formula	symmetry	system	theory	remark	result
rhombohedral Ta2 W5(0001) slab	R-3m	6.4 Å film	GGA-PBEsol	-	work function φ 4.30 eV
rhombohedral Al4 Co2 Pt1 Ru1(11-20) slab	R-3m	4.1 Å film	r²SCAN	-	calculated band-gap energy 0.00 eV
tetragonal In1 Nb5	P4/mmm	-	GGA-PBEsol	-	bulk modulus 166 GPa
monoclinic C1 Fe1 Hf1 Ru2	P2/m	Hf-site Zr, 1 in 6	LDA	-	near-Fermi-level density of states (DOS, window half-width ≈ 0.4 eV) 0.565 states/eV per atom
TiTaWAl	-	(110) film, about 12 Å thick, with Ag for the outermost Al	HSE	-	near-Fermi-level density of states (DOS, window half-width ≈ 0.2 eV) 0.500 states/eV per atom
Ca4Bi4O8IBrCl2	Cm	-	r²SCAN	-	calculated band-gap energy 3.66 eV
monoclinic Ge4 Pb1 S2 Te3	Cm	-	r²SCAN	-	a-axis length 7.784 Å; unit-cell edge length b 4.104 Å; c lattice constant 16.76 Å; theoretical density 5.893 g/cc; average nearest-neighbour interatomic distance 2.678 Å; mean bond length at the S site for 3-fold coordination 2.584 Å
trigonal Al1 As3 Ga3 P1	P3m1	neutral missing Ga atom (next to 3 As and 1 P), 32-atom cell	HSE	doubtful: a hybrid seldom loses a moment, so this one has probably kept a false state from its start	calculated maximum bandgap in the neighbourhood of the Fermi energy 1.281 eV; calculated gap between the highest occupied and lowest unoccupied levels 0.000 eV; total spin moment per cell 0.000 μ_B; highest spin magnetic moment among all atomic sites 0.000 μ_B